First-principles data

thermal ALD of Mo on Mo(321) using sequential pulses of Cp2MoH2, O2 and H2, doses: 10 Pa for 2 s then 100 Pa for 10 s then 100 Pa for 10 s, with 5 s purges by a mean-field microkinetic model on rev-vdW-DF2 (worse than guessing on published processes) (remark: this model missed its lab check; every site acts as a step edge in the model; the precursor already loosens a ligand as it lands; the model has no sink for the precursor's carbon, so any that stays limits growth; saturation is unsure, as dense layers rebuild the surface; rests on which adsorbates are assumed to crowd each other; the precursor may go on decomposing, so the real window may end far lower; the film may be impure) => minimum temperature of the ALD window, scanned from 50 to 400 °C 300 °C
thermal (plasma-free) ALD of Ir on Ir(211), IrF6 + B2H6 chemistry, doses: 10 Pa for 2 s then 100 Pa for 10 s, with 5 s purges by a mean-field microkinetic model on r²SCAN+rVV10//rev-vdW-DF2 (worse than guessing on published processes) (remark: this model missed its lab check; every site acts as a step edge in the model; saturation is unsure, as dense layers rebuild the surface; near this end, the outcome rests on a by-product's vapour pressure, which is very unsure) => minimum temperature of the ALD window, scanned from 50 to 400 °C 50 °C
thermal ALD of CoSi2 on Si-terminated CoSi2(111) from Co(tmeda)Cl2, then SiH4, then H2, doses: 10 Pa for 2 s then 100 Pa for 10 s then 100 Pa for 10 s, with 5 s purges, tmeda: tetramethylethylenediamine by a mean-field microkinetic model on rev-vdW-DF2 (worse than guessing on published processes) (remark: this model missed its lab check; growth from the precursor alone may be false; the precursor already loosens a ligand as it lands; the model has no sink for the precursor's carbon, so any that stays limits growth; some by-products' volatility is assumed; saturation is unsure, as dense layers rebuild the surface; the precursor may go on decomposing, so the real window may end far lower; a dose's limit may be the assumed depth at some temperatures) => minimum temperature of the ALD window, scanned from 50 to 400 °C 75 °C
thermal ALD of MoSi2 on Si-terminated tetragonal MoSi2(112) using MoI4 and then Si2H6, doses: 10 Pa for 2 s then 100 Pa for 10 s, with 5 s purges by a mean-field microkinetic model on optB88-vdW//rev-vdW-DF2 (worse than guessing on published processes) (remark: this model missed its lab check; growth from the precursor alone may be false; some by-products' volatility is assumed; saturation is unsure, as dense layers rebuild the surface; a dose's limit may be the assumed depth at some temperatures) => minimum temperature of the ALD window, scanned from 50 to 400 °C 225 °C, maximum ALD window temperature in a 50–400 °C scan 400 °C
thermal Ru ALD on Ru(0001) using sequential pulses of Ru(acac)2(CO)2, O3 and H2, doses: 10 Pa for 2 s then 100 Pa for 10 s then 100 Pa for 10 s, with 5 s purges, acac: acetylacetonate by a mean-field microkinetic model on rev-vdW-DF2 (worse than guessing on published processes) (remark: this model missed its lab check; the model has no sink for the precursor's carbon, so any that stays limits growth; the precursor may go on decomposing, so the real window may end far lower; the film may be impure) => minimum temperature of the ALD window, scanned from 50 to 400 °C 100 °C
IrAl-on-IrAl(110) ALD (thermal, Al/Ir-terminated starting surface, IrF6 → Al(N(CH3)2)3 → H2), doses: 10 Pa for 2 s then 100 Pa for 10 s then 100 Pa for 10 s, with 5 s purges by a mean-field microkinetic model on rev-vdW-DF2 (worse than guessing on published processes) (remark: this model missed its lab check; saturation is unsure, as dense layers rebuild the surface; the film may be impure; by-products leave only because the model's crowding weakens their binding; a dose's limit may be the assumed depth at some temperatures; near this end, the outcome rests on a by-product's vapour pressure, which is very unsure) => minimum temperature of the ALD window, scanned from 50 to 400 °C 400 °C, maximum ALD window temperature in a 50–400 °C scan 400 °C
thermally driven ALD of rhodium on Rh(111) with [Rh(η5-C5H5)(η2-C2H4)2] in the first half-cycle and H2O in the second, doses: 10 Pa for 2 s then 100 Pa for 10 s, with 5 s purges by a mean-field microkinetic model on r²SCAN+rVV10//rev-vdW-DF2 (worse than guessing on published processes) (remark: this model missed its lab check; the model has no sink for the precursor's carbon, so any that stays limits growth; the slab's lower magnetic state isn't used) => minimum temperature of the ALD window, scanned from 50 to 400 °C 400 °C
thermal ALD, film: NiSi, starting surface: NiSi(111), mixed Ni/Si termination, pulse sequence: NiCl2, SiH4, H2, doses: 10 Pa for 2 s then 100 Pa for 10 s then 100 Pa for 10 s, with 5 s purges by a mean-field microkinetic model on r²SCAN+rVV10//rev-vdW-DF2 (worse than guessing on published processes) (remark: this model missed its lab check; growth from the precursor alone may be false; some by-products' volatility is assumed; a dose's limit may be the assumed depth at some temperatures) => minimum temperature of the ALD window, scanned from 50 to 400 °C 275 °C, maximum ALD window temperature in a 50–400 °C scan 275 °C
thermal ALD of RhAl on Al/Rh-terminated RhAl(110) from [RhCl(CO)2]2, then AlI3, then H2, doses: 10 Pa for 2 s then 100 Pa for 10 s then 100 Pa for 10 s, with 5 s purges by a mean-field microkinetic model on rev-vdW-DF2 (worse than guessing on published processes) (remark: this model missed its lab check; growth from the precursor alone may be false; the model has no sink for the precursor's carbon, so any that stays limits growth; the precursor may go on decomposing, so the real window may end far lower; the film may be impure; by-products leave only because the model's crowding weakens their binding) => minimum temperature of the ALD window, scanned from 50 to 400 °C 150 °C
thermal ALD of IrSi on Si-terminated IrSi(011) (axes b < a < c) from IrF6, then SiH3N(CH3)2, doses: 10 Pa for 2 s then 100 Pa for 10 s, with 5 s purges by a mean-field microkinetic model on RPBE//rev-vdW-DF2 (worse than guessing on published processes) (remark: this model missed its lab check; some by-products' volatility is assumed; saturation is unsure, as dense layers rebuild the surface; a dose's limit may be the assumed depth at some temperatures) => minimum temperature of the ALD window, scanned from 50 to 400 °C 150 °C, maximum ALD window temperature in a 50–400 °C scan 400 °C
thermal-mode ALD of TaSi2, step 1 TaF5, step 2 SiH4, step 3 H2, on the Si-terminated TaSi2(10-12) growth surface, doses: 10 Pa for 2 s then 100 Pa for 10 s then 100 Pa for 10 s, with 5 s purges by a mean-field microkinetic model on optB88-vdW//rev-vdW-DF2 (worse than guessing on published processes) (remark: this model missed its lab check; some by-products' volatility is assumed; saturation is unsure, as dense layers rebuild the surface; a dose's limit may be the assumed depth at some temperatures) => minimum temperature of the ALD window, scanned from 50 to 400 °C 150 °C, maximum ALD window temperature in a 50–400 °C scan 400 °C
three-step thermal CoSi ALD (Co(iPr-dad)2 → SiHCl3 → H2) on the (100) face of CoSi terminated by both Co and Si, doses: 10 Pa for 2 s then 100 Pa for 10 s then 100 Pa for 10 s, with 5 s purges, iPr-dad: 1,4-diisopropyl-1,4-diazabutadiene by a mean-field microkinetic model on r²SCAN+rVV10//rev-vdW-DF2 (worse than guessing on published processes) (remark: this model missed its lab check; growth from the precursor alone may be false; the model has no sink for the precursor's carbon, so any that stays limits growth; some by-products' volatility is assumed; the slab's lower magnetic state isn't used) => minimum temperature of the ALD window, scanned from 50 to 400 °C 275 °C